Computed values

Task: estimate the r²SCAN result for VRuIr₆ (Immm).
Answer: net magnetic moment μ 0.04 μB per atom